Computed values

crystal & symmetry & case & theory & result \\
\hline
Mn2TiCrTe6 & R3 & - & HISS & electronic density of states near the Fermi level (within about 0.4 eV) 0.374 states/eV per atom; degree of spin polarisation around E_F 21.51 %; highest spin moment of any atom 4.617 μB \\
In3Al3N2As4 & P3m1, no. 156 & - & v2-sregTM & electronic density of states near the Fermi level (within about 0.4 eV) 0.059 states/eV per atom \\
Ta2Sn4Pt2PSe15 & Cm, no. 8 & near pair & HSE06 hybrid DFT & electronic density of states near the Fermi level (within about 0.4 eV) 0.222 states/eV per atom \\
Sc3O & P63/mcm, no. 193 & point defect Sc_{i}⁰, cell size N_atoms = 24 & r2SCAN meta-GGA & electronic density of states near the Fermi level (within about 0.4 eV) 0.880 states/eV per atom \\
HfTiN2 & R3m, no. 160 & point defect Hf_{Ti}⁰, cell size N_atoms = 28 & r2SCAN meta-GGA & electronic density of states near the Fermi level (within about 0.4 eV) 0.351 states/eV per atom \\
Cu3SbS4 & Pmn21 & - & DFT-LDA & electronic density of states near the Fermi level (within about 0.4 eV) 0.267 states/eV per atom \\
SnGe11 & C222, no. 21 & point defect Sn_{Ge}⁰ (site 5 of 5), cell size N_atoms = 24 & HSE06 hybrid DFT & electronic density of states near the Fermi level (within about 0.4 eV) 0.014 states/eV per atom \\
Mg3Hf2TaN6 & C2/m & neutral Hf vacancy, 36-atom cell & DFT (PBEsol) & electronic density of states near the Fermi level (within about 0.4 eV) 0.271 states/eV per atom \\